Computed values

Compound; Space group; Theory; Result
cubic spinel CuIn5S8; -; r2SCAN+rVV10; bulk modulus B 80 GPa
Y7Bi3O10Cl10; Pm; r2SCAN; "mass per unit volume 5.37 g/cm^3; energy relative to competing phases 13 meV atom⁻¹; cohesive energy per atom 5.39 eV atom⁻¹"
InGa3Sb3As; Pmn21; HSE06; "calculated direct band gap 0.58 eV; calculated electronic band gap Eg with SOC included 0.37 eV"
Ca2Cu2Si (calcium copper silicide); I4/mmm; r2SCAN; calculated Eg 0.00 eV